Calculated properties

Q: What does r²SCAN+rVV10 give for a CuInP2S6-type monolayer of CuInP2Se6 at the transition state of uniform reversal with its dipole opposite to the polar form's (the polar form is taken with its dipole pointing up, in an applied vertical field D/ε0, positive upward, atoms held fixed) (remark: not checked against measurements)?
A: The energy relative to its polar form at 2 V/nm is 130.26 meV per 10-atom cell.